Simulation summary

## Ni12TaTi3 [P-6m2, hexagonal]
DFT (r2SCAN) results
spin polarization of the current (negative for minority spin): 0.00 %
lowest Drude plasma frequency in any crystal direction: 1.81 eV
intraband plasma frequency maximised over crystal directions: 2.64 eV
ρλ figure of merit: 34.4 10⁻¹⁶ Ω m²
minimum ρλ over the transport axes: 21.1 10⁻¹⁶ Ω m²
worst-axis ρλ product: 50.1 10⁻¹⁶ Ω m²

## ZnNi4Sc [F-43m, cubic]
DFT (r2SCAN) results
spin polarization of the current (negative for minority spin): 0.00 %
lowest Drude plasma frequency in any crystal direction: 4.02 eV
intraband plasma frequency maximised over crystal directions: 4.02 eV
ρλ figure of merit: 11.5 10⁻¹⁶ Ω m²
minimum ρλ over the transport axes: 11.5 10⁻¹⁶ Ω m²
worst-axis ρλ product: 11.5 10⁻¹⁶ Ω m²